## Ge(100)-(2×1):H with H–Ge–Ge–H dimers, F atom (in F2N; bonded to N; one of 2 alike) of reacted NF3 (split into F2N (on Ge) and F (on Ge)), coverage 0.78 per nm²
r²SCAN+rVV10 results
remark: other products may be lower
r(F-N): 1.43 Å
vertical position with respect to the top non-H surface atom prior to adsorption: 2.3 Å